DFT results

gas-phase dissociation HfCl3(OSiH3)⁺ → HfCl3 + SiH3O⁺ (rearranged) by ωB97M-V//ωB97X-D3(BJ) (remark: not checked against measurements) => dissociation energy at 0 K 1.35 eV
interstitial H in amorphous In-Ga-Zn oxide (In:Ga:Zn = 2:1:1), 171-atom sample no. 4 by HISS (remark: a learned potential made the glass; the activation energy is too high, to judge by measurements) => long-range migration barrier from the deepest site (charge +1) 1.31 eV
gas-phase CoClBr fragmenting into CoBr and atomic chlorine by PBE0-D3(BJ)//ωB97X-D3(BJ) (remark: not checked against measurements) => bond dissociation energy at 0 K 4.19 eV
Si (silicon) [Fd3̄m], Ti on an interstitial site at the Shockley partial with a 30° angle between Burgers vector and dislocation line, Burgers vector 1/6⟨112⟩, line along ⟨110⟩, glide plane (111), core structure: glide set, with its core atoms paired along the line, one defect per 15.4 Å of line by HSE06 on r2SCAN geometries (remark: the same calculation in r2SCAN missed its lab check) => binding energy to the dislocation (positive if they attract, charge +1) 0.11 eV, binding energy to the dislocation (positive if they attract, charge 0) 0.19 eV
low-density amorphous structure of InGaZnO₄ at 5.24 grams per cubic centimetre, In atom (neighbours O at 2.08, 2.09, 2.21, 2.23, 2.29 and 2.56 Å; nearest metal Zn at 2.84 Å; 5.76 Å from the defect) at an O vacancy (charge +1; the missing O was bonded to 1 In, 1 Ga and 1 Zn; nearest metals In at 2.3 Å, Zn at 2.6 Å, Zn at 2.8 Å, Ga at 2.9 Å and In at 3.1 Å) by LAK on r2SCAN geometries (remark: not checked against measurements; a learned potential made the glass; it may ionize in a larger cell; the isotropic part lacks core polarization; this form is never the stable one in HSE06) => isotropic ¹¹⁵In hyperfine coupling 66.1 MHz, principal ¹¹⁵In hyperfine value (smallest in size) 65.6 MHz, principal ¹¹⁵In hyperfine value (middle in size) 65.7 MHz, principal ¹¹⁵In hyperfine value (largest in size) 66.9 MHz
Al3Ti [I4/mmm], off-center H on Al's site, the 2b Al site, D022 structure by r2SCAN + defect scattering theory (remark: not checked against measurements) => residual resistivity in the dilute limit (averaged over directions) 11.4 μΩ cm per at.%, residual resistivity in the dilute limit (along a) 7.75 μΩ cm per at.%, residual resistivity in the dilute limit (along c) 18.6 μΩ cm per at.%
adsorbed Se atom on suspended monolayer SnSe with the puckered, black-phosphorus-like structure by r2SCAN+rVV10+SOC (remark: one charge is never the lowest in HSE06 (negative U); such values missed their lab check) => transition level above valence band (0/-1) 0.93 eV, transition level below conduction band (0/-1) 0.37 eV, transition level relative to the vacuum level (0/-1) -3.72 eV, transition level above valence band (-1/-2) 0.94 eV, transition level below conduction band (-1/-2) 0.36 eV, transition level relative to the vacuum level (-1/-2) -3.71 eV
freestanding rutile-type SnO₂ (P42/mnm) nanosheet with (101) faces and a thickness of 5 cation layers, clean surface by PBEsol on r2SCAN+rVV10 geometries (remark: not checked against measurements) => surface energy (mean of both faces) 1.56 J/m2, energy relative to the bulk rutile (P42/mnm) phase 529.0 meV per cation, magnitude of the difference between its faces' vacuum levels 0.00 eV
the reaction CO2* → CO* + O* on Si-terminated tetragonal MoSi2(112) precovered with 7.3 O per nm², 1.24 nm² cell by harmonic transition-state theory on rev-vdW-DF2 (remark: this method missed its lab check on clean surfaces' barriers; the layer has a lower arrangement that the search missed; the surface itself rearranges; counts from the reactant's rearranged layer; the top may be too high, as its layer is in a higher form than the reactant's; may include a further rebuilding of the surface; any barrier to entering the layer is left out; only an estimate, as no saddle converged) => log10 of the reaction probability per collision from the gas (300 °C, if the layer doesn't block it) 0.0
ScI₃* + AlH₂* -> AlH₂I* + ScI₂* on Al/Sc-terminated Al₃Sc (111) by rev-vdW-DF2 (remark: this method puts whole depositions too far uphill) => reaction energy (each species adsorbed separately) 1.09 eV
Ru(0001) (clean surface), reaction NiCp2 → C10H9Ni* + H* (by C-H scission; NiCp2 = bis(cyclopentadienyl)nickel), 1.01 nm² of surface per supercell by r2SCAN+rVV10 (remark: crowded by its periodic images) => Bader charge of the reacting C atom at the transition state -0.26 e, Bader charge of the reacting H atom at the transition state -0.04 e
a-HfO₂ (6.7 OH/nm²), reaction C5H13O3Si* + H* → C5H14O3Si at a full inhibitor layer of trimethoxy(propyl)silane (bound by Si(nPr)(OMe)3 + H* → SiC5H13O2* + CH4O; 2.5 per nm²), 1.19 nm² of surface per supercell by r2SCAN+rVV10 (remark: one patch of a glass that a learned potential made) => H-O distance at the transition state (a bond that the reaction forms) 1.17 Å, O-H distance at the transition state (a bond that the reaction breaks) 1.25 Å, O-Hf distance at the transition state (a bond that the reaction breaks, shorter of two) 2.57 Å, O-Hf distance at the transition state (a bond that the reaction breaks, longer of two) 3.75 Å, lower bound on the transition state's imaginary frequency 395 cm-1, zero-point correction to the activation barrier -0.13 eV
Se + Bi system (two neutral atoms in free space), lowest electronic state found, head-on collision, vs. center-of-mass energy by scalar-relativistic Hartree-Fock (remark: not checked against measurements; lacks spin-orbit coupling, which matters here) => distance of closest approach (at 1 eV) 2.094 Å, distance of closest approach (at 3 eV) 1.977 Å, distance of closest approach (at 10 eV) 1.765 Å, distance of closest approach (at 30 eV) 1.518 Å, distance of closest approach (at 100 eV) 1.219 Å
bare RuAl(110), C atom (bonded to H, C and N, and to Ru of the surface) of intact adsorbed pyridine, coverage 1.00 per nm² by r2SCAN ΔSCF on r2SCAN+rVV10 geometries (remark: its lab check passed, but had no case like this) => core-level C 1s binding energy (from the Fermi level, calibrated to one measured line) 284.92 eV
a-In–Ga–Zn–O with cation ratio In:Ga:Zn = 4:1:1, In atom (bonded to 5 O; 2.45 Å from the defect) at interstitial H (charge -1; as a hydroxyl; nearest metals In at 2.4 Å, In at 2.4 Å, In at 2.5 Å, In at 2.9 Å and Ga at 3.0 Å) by r²SCAN (remark: not checked against measurements; a learned potential made the glass; metals trap two of the electrons, and in HSE06 such forms are almost never as stable as charge +1; includes a lasting rearrangement of the glass; without the cell's charged background, about 0.2 eV higher per unit of positive charge; with the core hole its sign may differ) => initial-state In 1s binding-energy shift (relative to its element's mean in the defect-free film) 0.29 eV, initial-state In 1s binding-energy shift (relative to the same atom without the defect) -0.01 eV
amorphous SiO2 with 4.1 OH per nm², band of the rock of CH3 bonded to Si (mixed with the antisymmetric Si-C stretch of CH3 bonded to Si; motion of the slab's own bonds; the 3rd highest in wavenumber of 3 such; 3 modes per cell) at the reacting site after the step O-H* + SiMe3Cl → O-SiMe3* + HCl, 1.5 nm² cell by r2SCAN+rVV10 (remark: not checked against measurements; one small patch, and a learned potential made the glass; the product may have lower forms; less sure, as it couples to atoms that were held) => infrared intensity (per cell, field normal to the surface) 27 km/mol